Computed values

r2SCAN gives a neutral Ga-on-Sc antisite defect (Ga_Sc) in ScV₂Ga₄ in I4/mmm, tetragonal (28-atom supercell) an average outward movement of the atoms coordinating the defect site of -0.068 Å and a maximum displacement of a host atom from its unrelaxed position of 0.068 Å.
r2SCAN gives a neutral Mo vacancy (Vac_Mo) in V₆MoAl in Pm3̄, cubic (32-atom supercell) an average outward movement of the atoms coordinating the defect site of -0.013 Å and a maximum displacement of a host atom from its unrelaxed position of 0.038 Å.
r2SCAN predicts that a neutral Al vacancy (VAl) (site 1 of 2) in ordered Ga₀.₂₅Al₀.₇₅N in P4̄m2, tetragonal (32-atom supercell) has an average outward movement of the atoms coordinating the defect site of 0.345 Å and a maximum displacement of a host atom from its unrelaxed position of 0.349 Å.
r2SCAN predicts that a neutral Al vacancy (VAl) (site 3 of 3) in ScCo₄Al₃ in P4/mmm, tetragonal (32-atom supercell) has an average outward movement of the atoms coordinating the defect site of -0.017 Å and a maximum displacement of a host atom from its unrelaxed position of 0.045 Å.
r2SCAN gives a neutral Si vacancy (VSi) (site 2 of 5) in Si₄C in C2, monoclinic (40-atom supercell) (remark: doubtful: the result may have an error that comes from the set-up or the analysis) an average outward movement of the atoms coordinating the defect site of 0.243 Å.
r²SCAN+rVV10 gives a neutral Se vacancy (VSe) in TlCuSe in P4/nmm, tetragonal (24-atom supercell) an average outward movement of the atoms coordinating the defect site of -0.298 Å and a maximum displacement of a host atom from its unrelaxed position of 0.416 Å.
PBEsol predicts that a neutral Ni-on-Zn antisite defect (NiZn) (next to 4 Fe and 8 Zn) in FeNiZn₂ in P4mm, tetragonal (32-atom supercell) has an average outward movement of the atoms coordinating the defect site of -0.041 Å and a maximum displacement of a host atom from its unrelaxed position of 0.063 Å.
PBEsol predicts that a neutral Al-on-P antisite defect (AlP) (site 2 of 3) in Al₇P₆As in Imm2, orthorhombic (28-atom supercell) has an average outward movement of the atoms coordinating the defect site of 0.174 Å and a maximum displacement of a host atom from its unrelaxed position of 0.219 Å.
PBEsol predicts that a neutral Mn-on-Sn antisite defect (MnSn) (6-fold site) in Mn₃CuSn₂S₈ in R3m, rhombohedral (28-atom supercell) has an average outward movement of the atoms coordinating the defect site of -0.290 Å and a maximum displacement of a host atom from its unrelaxed position of 0.848 Å.
r2SCAN gives a neutral Ba-on-Mg antisite defect (BaMg) (14-fold site) in ordered Ba₀.₇₅Sr₀.₂₅Mg in P4/mmm, tetragonal (32-atom supercell) an average outward movement of the atoms coordinating the defect site of 0.116 Å and a maximum displacement of a host atom from its unrelaxed position of 0.289 Å.
r2SCAN gives a neutral Cu-on-Rh antisite (next to 1 Cu, 8 Hf and 5 Rh) in Hf5Rh4Cu in P4/mmm (40-atom cell) an average outward movement of the atoms coordinating the defect site of -0.012 Å and a maximum displacement of a host atom from its unrelaxed position of 0.107 Å.
r2SCAN gives a neutral Fr vacancy (VFr) in FrInO₂ in I4̄2d, tetragonal (32-atom supercell) an average outward movement of the atoms coordinating the defect site of 0.012 Å and a maximum displacement of a host atom from its unrelaxed position of 0.411 Å.
r2SCAN predicts that a neutral Mo-on-Zr antisite defect (MoZr) (site 2 of 2) in Hf₂Zr₂MoC₅ in R3m, rhombohedral (30-atom supercell) has an average outward movement of the atoms coordinating the defect site of -0.060 Å and a maximum displacement of a host atom from its unrelaxed position of 0.117 Å.
r2SCAN predicts that a neutral Hf vacancy in HfPd5Cu2 in C2/m (32-atom cell) has an average outward movement of the atoms coordinating the defect site of -0.011 Å and a maximum displacement of a host atom from its unrelaxed position of 0.053 Å.
r2SCAN predicts that a neutral Co-on-Sn antisite defect (CoSn) in Zr₆CoSn₂ in P6̄2m, hexagonal (27-atom supercell) has an average outward movement of the atoms coordinating the defect site of -0.201 Å and a maximum displacement of a host atom from its unrelaxed position of 0.330 Å.
r2SCAN gives a neutral Al-on-Zn antisite defect (AlZn) in TiCu₄ZnAl₂ in P4/mmm, tetragonal (32-atom supercell) an average outward movement of the atoms coordinating the defect site of -0.003 Å and a maximum displacement of a host atom from its unrelaxed position of 0.012 Å.
r2SCAN gives a neutral Zr vacancy (VZr) in Zr₄Ni₇Ge₆ in Im3̄m, cubic (34-atom supercell) an average outward movement of the atoms coordinating the defect site of -0.071 Å and a maximum displacement of a host atom from its unrelaxed position of 0.122 Å.
r2SCAN predicts that a neutral La-on-Hg antisite defect (LaHg) in LaHg₂Tl in Fm3̄m, cubic (32-atom supercell) has an average outward movement of the atoms coordinating the defect site of 0.145 Å and a maximum displacement of a host atom from its unrelaxed position of 0.223 Å.
r2SCAN gives a neutral Pd vacancy (VPd) (4-fold site) in ScPd₇P₂ in I4/mmm, tetragonal (30-atom supercell) an average outward movement of the atoms coordinating the defect site of -0.012 Å and a maximum displacement of a host atom from its unrelaxed position of 0.035 Å.
PBEsol predicts that a neutral Cr vacancy (VCr) in Ta₂CrFe in Fm3̄m, cubic (32-atom supercell) has an average outward movement of the atoms coordinating the defect site of -0.048 Å and a maximum displacement of a host atom from its unrelaxed position of 0.048 Å.
r2SCAN gives a neutral S vacancy (VS) in LiCNS in Pnma, orthorhombic (32-atom supercell) an average outward movement of the atoms coordinating the defect site of -0.066 Å and a maximum displacement of a host atom from its unrelaxed position of 0.175 Å.
r2SCAN predicts that a neutral Fe vacancy (VFe) (site 1 of 6) in Fe₁₄CoSi in Cmmm, orthorhombic (32-atom supercell) has an average outward movement of the atoms coordinating the defect site of -0.099 Å and a maximum displacement of a host atom from its unrelaxed position of 0.112 Å.
HSE06 predicts that a neutral Se vacancy (VSe) (site 2 of 3) in Cd₅ZnSe₃Te₃ in P3m1, trigonal (36-atom supercell) has an average outward movement of the atoms coordinating the defect site of -0.384 Å and a maximum displacement of a host atom from its unrelaxed position of 0.582 Å.
r2SCAN predicts that a neutral In vacancy in BaMg2AgIn in I4mm (45-atom cell) has an average outward movement of the atoms coordinating the defect site of 0.058 Å and a maximum displacement of a host atom from its unrelaxed position of 0.297 Å.
r2SCAN gives a neutral Co vacancy (VCo) (site 1 of 4) in NbMoCo₈Al₂ in P3m1, trigonal (36-atom supercell) an average outward movement of the atoms coordinating the defect site of -0.198 Å and a maximum displacement of a host atom from its unrelaxed position of 0.223 Å.
PBEsol gives a neutral Mg vacancy (VMg) in Sr₂MgAu₄Si₃ in P4̄m2, tetragonal (40-atom supercell) an average outward movement of the atoms coordinating the defect site of -0.139 Å and a maximum displacement of a host atom from its unrelaxed position of 0.162 Å.
r2SCAN predicts that a neutral Zn-on-Y antisite defect (ZnY) in YZnGa₂ in P4/mmm, tetragonal (32-atom supercell) has an average outward movement of the atoms coordinating the defect site of -0.096 Å and a maximum displacement of a host atom from its unrelaxed position of 0.129 Å.
r2SCAN gives a neutral Ga vacancy in HfCo2Ga in Fm-3m (32-atom cell) an average outward movement of the atoms coordinating the defect site of 0.028 Å and a maximum displacement of a host atom from its unrelaxed position of 0.046 Å.
r²SCAN+D3(BJ) predicts that a neutral Zn vacancy (VZn) in zinc telluride (ZnTe) in R3̄m, rhombohedral (28-atom supercell) (remark: doubtful: a label or description may not fit the structure that was computed) has an average outward movement of the atoms coordinating the defect site of -0.128 Å.
r²SCAN+rVV10 gives a neutral Se vacancy (VSe) (site 7 of 7) in WMo₃SSe₇ in Pm, monoclinic (24-atom supercell) an average outward movement of the atoms coordinating the defect site of -0.058 Å and a maximum displacement of a host atom from its unrelaxed position of 0.069 Å.
r2SCAN predicts that a neutral La-on-Ca antisite defect (LaCa) in CaLaPTe in R3m, rhombohedral (28-atom supercell) has an average outward movement of the atoms coordinating the defect site of 0.003 Å and a maximum displacement of a host atom from its unrelaxed position of 0.045 Å.
r2SCAN gives a neutral Mg vacancy (VMg) (next to 1 In, 7 Mg and 5 Zn) in Mg₃ZnIn in C2/m, monoclinic (30-atom supercell) an average outward movement of the atoms coordinating the defect site of -0.026 Å and a maximum displacement of a host atom from its unrelaxed position of 0.382 Å.